Within r2SCAN, B impurity at the Σ9 (221)[1-10] symmetric tilt grain boundary in body-centered cubic Mo (substituting on the most compressed Mo site, one solute atom per 0.89 nm²) (remark: this method missed its lab check) is found to have a segregation energy from an interstitial site in bulk Mo (negative if bound) of -2.64 eV.
N at the coincidence interface of Mo(001) with TiN(001) (one solute atom per 0.79 nm², matched at 8:9 surface cells, rotated by 45°, TiN strained by -0.7% and -0.7%) was studied in PBEsol (remark: not checked against measurements; an idealized interface, with no sites tried inside the TiN), where its segregation energy from an interstitial site in bulk Mo (negative if bound) (most stable site) equals -1.87 eV.
Within PBEsol, O segregant at the coincidence interface between Mo(110) and β-Si3N4(0001) (one solute atom per 1.05 nm², matched at 15:2 surface cells, rotated by 19.5°, Si3N4 strained by 3.6% and 1.5%) (remark: not checked against measurements; an idealized interface, with no sites tried inside the Si3N4) is found to have a segregation energy from an interstitial site in bulk Mo (negative if bound) (most stable site) of -2.64 eV.
Within r2SCAN, the O impurity at the Mo(110)/bcc-Ta(110) coincidence-site-lattice interface (one solute atom per 0.63 nm², matched at 9:8 surface cells, rotated by 19.5°, Ta strained by 1.1% and 1.1%) (remark: not checked against measurements; an idealized interface, with no sites tried inside the Ta; an atom of the conductor has entered the other material) is found to have a segregation energy from an interstitial site in bulk Mo (negative if bound) (most stable site) of -2.62 eV.